First-principles data

We ran r²SCAN+rVV10 on PdSb2(100) on a c-BN(110) substrate and found that its shortest interatomic distance across the interface is 2.50 Å and its interfacial dipole energy is -0.347 eV.
When P63/mmc Hf2S(0001) on Ia-3 Y2O3(110) is calculated with r²SCAN+rVV10, the shortest interatomic distance across the interface is 2.03 Å and the interfacial dipole energy is 3.16 eV.
We ran r²SCAN+rVV10 on NdZn(111) on a Ba5Nb4O15(0001) substrate and found that its shortest interatomic distance across the interface is 2.29 Å and its interfacial dipole energy is 1.50 eV.
We ran r²SCAN+rVV10 on Ag2GeS3(010) on a Si(111) substrate and found that its shortest interatomic distance across the interface is 2.14 Å.
When Fm-3m NaH(100) on Fd-3m Si(111), fit 2 is calculated with r²SCAN+rVV10, the shortest interatomic distance across the interface is 1.55 Å.
We ran r²SCAN+rVV10 on Au(111) on a CuAlSe2(103) substrate and found that its shortest interatomic distance across the interface is 2.47 Å and its interfacial dipole energy is -0.294 eV.
We ran r²SCAN+rVV10 on Ti3Al(10-10) on a GaSb(110) substrate and found that its shortest interatomic distance across the interface is 2.53 Å and its interfacial dipole energy is -0.906 eV.
When TiSe2(0001) on an AgCl(110) substrate is calculated with r²SCAN+rVV10, the shortest interatomic distance across the interface is 2.68 Å and the interfacial dipole energy is -0.853 eV.
When Au(110) on a FeSi2(110) substrate is calculated with r²SCAN+rVV10, the shortest interatomic distance across the interface is 2.34 Å and the interfacial dipole energy is 0.0251 eV.
When Au(111) on a K2O(111) substrate is calculated with r²SCAN+rVV10, the shortest interatomic distance across the interface is 3.16 Å and the interfacial dipole energy is 3.14 eV.
We ran r²SCAN+rVV10 on Pm-3m NbIr3(100) on F-43m InP(100) and found that its shortest interatomic distance across the interface is 2.30 Å.
We ran r²SCAN+rVV10 on P6/mmm YCo5(11-21) on Pbcn AlTaO4(010) and found that its shortest interatomic distance across the interface is 2.16 Å and its interfacial dipole energy is 0.450 eV.